First-principles data

At the VASP (HSE06 single points, Freysoldt) level, complex of lanthanum and an adjacent fourfold-coordinated vacancy in HfO$_2$ with Δμ(O) set to −4 eV shows a first-electron thermal trap depth below the CBM of 2.13 eV and a structural relaxation energy associated with the first electron of 1.17 eV.